With transition-state theory on r2SCAN+rVV10, we obtain for the reaction [CHO2]* + MoCl5 → Cl* + [CHO2]MoCl4* at a full inhibitor layer of HCOOH (bound by HCOOH → CHO2* + ½ H2; 5.6 per nm²) on pristine (100) surface of TiN (10 Pa gas pressure, 1.78 nm² cell) (remark: not checked against measurements; each molecule is taken to wait as the bound ion; from a constrained structure, not a true saddle; its electronic state is in doubt; the adsorbed precursor is ionized, so this holds only at about one per cell; the product can fall back, so it assumes a further step that takes 1 s; with estimated vibrations) a log10 of net reaction events per site per second at 250 °C, disregarding competing reactions of -1.6, a log10 of net reaction events per site per second at 400 °C, disregarding competing reactions of -3.7 and a log10 of net reaction events per site per second at 550 °C, disregarding competing reactions of -5.7.
Calculations on the reaction O-H* + Mo(PhEt)2 → O-Mo(PhEt)(PhEt·H)* (Mo(PhEt)2 = bis(ethylbenzene)molybdenum) at a full inhibitor layer of bis(dimethylamino)dimethylsilane (bound by SiMe2(NMe2)2 + H* → SiC4H12N* + C2H7N; 2.1 per nm²) on a-SiO2 (4.1 OH/nm²) (10 Pa gas pressure, 1.45 nm² cell) with transition-state theory on r2SCAN+rVV10 (remark: not checked against measurements; one patch of a glass that a learned potential made; the product can fall back, so it assumes a further step that takes 1 s; the slab has a lower form; with estimated vibrations) yield a log10 of net reaction events per site per second at 150 °C, disregarding competing reactions of -23.9, a log10 of net reaction events per site per second at 250 °C, disregarding competing reactions of -22.3 and a log10 of net reaction events per site per second at 350 °C, disregarding competing reactions of -21.3.
With transition-state theory on rev-vdW-DF2//r2SCAN+rVV10, we obtain for the reaction [C6H6N]* + MoCl5 → Cl* + [C6H6N]MoCl4 at a full inhibitor layer of aniline (bound by aniline + OH* → C6H6N* + H2O; 4.2 per nm²) on a-HfO2 (6.7 OH/nm²) (10 Pa gas pressure, 1.19 nm² cell) (remark: not checked against measurements; from a constrained structure, not a true saddle; one patch of a glass that a learned potential made; the adsorbed precursor is ionized, so this holds only at about one per cell; the separated products may be too high; with estimated vibrations) a log10 of net reaction events per site per second at 250 °C, disregarding competing reactions of -7.7, a log10 of net reaction events per site per second at 400 °C, disregarding competing reactions of -6.3 and a log10 of net reaction events per site per second at 550 °C, disregarding competing reactions of -5.5.
With transition-state theory on rev-vdW-DF2//r2SCAN+rVV10, we obtain for the reaction Ru(EtCp)2 → Ru(EtCp)* + EtCp* (Ru(EtCp)2 = bis(ethylcyclopentadienyl)ruthenium) at a full inhibitor layer of 1-octanethiol (bound by OctSH → C8H17S* + ½ H2; 6.1 per nm²), less one molecule per cell, on clean copper (111) surface (10 Pa gas pressure, 1.48 nm² cell) (remark: not checked against measurements; from a constrained structure, not a true saddle; the final products' energy is unknown; the inhibitors move aside, over an unknown barrier; with estimated vibrations) a log10 of net reaction events per site per second at 150 °C, disregarding competing reactions of -69.5, a log10 of net reaction events per site per second at 250 °C, disregarding competing reactions of -56.3 and a log10 of net reaction events per site per second at 350 °C, disregarding competing reactions of -47.3.